| formula | space group | functional | mean density of states in a window of roughly ±0.4 eV centred on EF [states/eV per atom] |
|---|---|---|---|
| HfZrPt2Ga4 | Amm2, orthorhombic | MS0 | 0.373 |